{"compound": "Sc5AlN6", "space_group": "P31m, no. 157", "method": "r²SCAN", "electron effective mass [m_e]": 0.50}
{"compound": "Sc4In3YN8", "space_group": "Pm", "system": "+0.8% biaxial strain in the (001) plane", "method": "r²SCAN", "electron effective mass [m_e]": 0.47}
{"compound": "ordered Sn0.25Ge0.25Si0.5O2", "space_group": "Pm, no. 6", "system": "under 5 GPa", "method": "GGA-PBE", "electron effective mass [m_e]": 0.33}
{"compound": "In3B5N8", "space_group": "Pmm2, no. 25", "method": "rev-vdW-DF2", "electron effective mass [m_e]": 0.25}
{"compound": "ordered In0.5Al1.5O3", "space_group": "Cm, no. 8", "system": "+1% biaxial strain parallel to (001), zero out-of-plane strain", "method": "PW91", "electron effective mass [m_e]": 0.33}
{"compound": "ordered Sn0.5Si0.5C", "space_group": "P63mc, no. 186", "system": "uniaxial strain ε = +0.75% along [11-20]", "method": "GGA-PBEsol", "electron effective mass [m_e]": 0.35}
{"compound": "SnPbGeSi3N8", "space_group": "Pm, no. 6", "system": "under biaxial strain of -1% in the (001) plane", "method": "GGA-PBE", "electron effective mass [m_e]": 0.36}
{"compound": "RbZn2BO3H2", "space_group": "R32, no. 155", "system": "in the RbZn2BO3F2 lattice", "method": "r²SCAN", "electron effective mass [m_e]": 0.67}
{"compound": "TiSn2SiO8", "space_group": "P3m1, no. 156", "method": "PBE+U", "electron effective mass [m_e]": 0.77}
{"compound": "Li2ZrTeO6", "space_group": "R3", "method": "PBE+rVV10L", "electron effective mass [m_e]": 0.80}
{"compound": "wolframite-type MgWO4", "space_group": "P2/c, no. 13", "system": "under biaxial strain of +1.6% in the (100) plane", "method": "GGA-PBEsol", "electron effective mass [m_e]": 2.38}
{"compound": "TiSiO4", "space_group": "Cmmm, no. 65", "method": "PBE+U", "electron effective mass [m_e]": 0.95}
{"compound": "Ba2ZrSnO6", "space_group": "P4/mmm", "method": "LAK", "electron effective mass [m_e]": 0.40}
{"compound": "tetragonal SrZrO3", "space_group": "I4/mcm, no. 140", "method": "r²SCAN", "electron effective mass [m_e]": 0.69}
{"compound": "BaPbZr2O6", "space_group": "P4/mmm, no. 123", "method": "r²SCAN", "electron effective mass [m_e]": 0.89}
{"compound": "Mg2SnGeN4", "space_group": "Pc", "system": "-2% uniaxial strain along [001]", "method": "GGA-PBEsol", "electron effective mass [m_e]": 0.20}
{"compound": "Y2CdSe4", "space_group": "P3m1, no. 156", "system": "under 0.5 GPa", "method": "revTPSS", "electron effective mass [m_e]": 0.79}
{"compound": "GaS", "system": "sheet", "method": "GGA-PBE", "electron effective mass [m_e]": 0.55}
{"compound": "Lu2O2S", "space_group": "P-3m1, no. 164", "method": "r²SCAN", "remark": "doubtful", "electron effective mass [m_e]": 0.67}
{"compound": "ordered Ge0.25Si0.75C", "space_group": "P3m1, no. 156", "method": "WC", "electron effective mass [m_e]": 0.35}
{"compound": "ordered Mg0.25Cd0.25Zn0.5S", "space_group": "P3m1, no. 156", "system": "under biaxial strain of +1.5% in the (0001) plane", "method": "mBJ", "electron effective mass [m_e]": 0.29}
{"compound": "YAlN2", "space_group": "R-3m, no. 166", "method": "TPSS", "electron effective mass [m_e]": 0.31}
{"compound": "InAl3As4", "space_group": "R3m", "system": "-1.6% biaxial strain in the (0001) plane", "method": "GGA-PBE", "electron effective mass [m_e]": 0.08}
{"compound": "ZrSiC2", "space_group": "P3m1, no. 156", "system": "under biaxial strain of -1.6% in the (0001) plane", "method": "r2SCAN+D3(BJ)-ATM", "electron effective mass [m_e]": 0.72}